Simulation summary

crystal, case, method, remark, intrinsic-atomic-orbital (IAO) charge of Ga (ground state) [e]
pseudomorphic Al0.25Ga0.75N on GaN(0001), Ga atom (bonded to 1 H at 1.83 Å and 4 N at 1.97 to 2.02 Å; bonded to the added H; 3.5 Å into the GaN from the interface at the Ga face (0001) of GaN) at interstitial H (charge -1; 2.9 Å into the GaN from the interface at the Ga face (0001) of GaN) in a stack, HSE06, one small model of the interface; the alloy is an ordered stand-in, 0.83